First-principles data

PBEsol predicts that intermetallic Ta2MoZn in Fm-3m has a bulk modulus B of 207 GPa.

r2SCAN predicts that L12 Au3Pd has a bulk modulus B of 160 GPa.

LDA gives S in P3_121 (remark: doubtful: it relaxed to a cell whose proportions differ from the given one's by over 8%) a bulk modulus B of 33 GPa. In experiments on S (orthorhombic, Fddd), the bulk modulus is 7.7 GPa.

PET-OMat-S (machine-learned potential) predicts that Al2PAs in R3m has a bulk modulus B of 74 GPa.